Computed values

According to B3LYP-D4/C-PCM, the first intermediate in the aqueous cleavage of the Ge-N bond of GeF3-NHGe(OH)3 (a cluster model of the oxidised surface of a nitride of Ge) by acid hydrolysis with H3O⁺ (3 further explicit waters, etchant at 1 mol/L, associative path; at this point: adduct) has a Ge-N bond distance (bond to the leaving group) of 1.813 Å, an internuclear separation R(Ge–O) of the new bond of 1.964 Å and a new bond–leaving group bond angle of 97 deg.